Formula & Symmetry & System & Functional & Remark & Result & experiment \\
\hline
Au2Ge2Se5 & P-3m1 & - & DFT-PBE & - & average volume per atom 21.6 Å3/atom & - \\
MoNbSe8W2 & P-6m2 & - & PBE+D3(BJ) & - & average volume per atom 20.1 Å3/atom & - \\
STeW & R3m & under +2.25% shear between [0001] and [1-100] & PBE+D3(BJ) & - & calculated Eg (direct) 1.644 eV & - \\
La5YO9 & P3m1 & +1.2% biaxial strain in the (0001) plane & DFT-PBE & - & calculated VBM–CBM gap 3.77 eV & - \\
Al2C4Mo3Ti3 & P3m1 & at a pressure of 2.5 GPa & DFT (r2SCAN) & - & average volume per atom 12.2 Å3/atom & - \\
AsNbO4 & Cmmm & - & DFT-PBEsol & - & formation enthalpy -1.97 eV atom⁻¹ & - \\
fcc Pt & - & - & optB88-vdW & - & average electron speed at the Fermi level 4.059 10⁵ m/s; ΔE vs. HCP -55.35 meV atom⁻¹ & - \\
TiS & P-6m2 & - & GFN1-xTB (tight binding) & - & calculated VBM–CBM gap 0.00 eV & - \\
EuSiZn & Immm & +0.8% (100) biaxial strain & DFT-PBEsol & - & longest Eu–neighbour distance in the first coordination sphere 3.200 Å & - \\
HfIr2 & Fd-3m & - & DFT (LDA) & - & formation enthalpy -0.69 eV atom⁻¹ & - \\
CdCsF2I & Pmmm & - & DFT-PBEsol & - & CBM effective mass 0.35 m0 & - \\
CaCdO2 & P4/mmm & +2.4% (001) biaxial strain & DFT (LDA) & - & strain energy per atom 11.33 meV atom⁻¹; average of the two in-plane principal stresses (tension taken as positive) 5.757 GPa & - \\
GeO4Sn & Cmmm & - & DFT-PBEsol & doubtful & orientationally averaged electronic relative permittivity εr,∞ 4.646 & - \\
O5SbTa & Cmcm & - & DFT-PBE & without LO-TO splitting & highest phonon wavenumber at q = 0 (without LO–TO splitting) 941 cm-1 & - \\
AuIn & Cmmm & at a pressure of 6 GPa & DFT-PBEsol & - & average volume per atom 19.1 Å3/atom & - \\
RbCl & Pm-3m & +0.5% biaxial strain in the (110) plane & DFT-PBEsol & - & total (electronic + ionic) dielectric constant 7.8 & unstrained RbCl (Fm-3m): static permittivity = 4.92 (298 K) \\